Simulation summary

Formula; System; Method; Remark; log10 of the pre-exponential factor in s⁻¹ at 900 °C, including the zero-point contribution
hydrogenated amorphous silicon carbide (SiC:H) with 42% H (modelled as Si40C44H60); reaction Si-H + H2S → Si-SH + H2 of one molecule with one Si-H bond, at one 1.48 Å bond picked as typical, with the attacked Si bonded to 1 H, 1 C and 2 Si, and the leaving H to 1 Si; transition-state theory on r²SCAN+rVV10; "not checked against measurements; the glass is a bond-switching model; no tunnelling or back reaction"; 13.3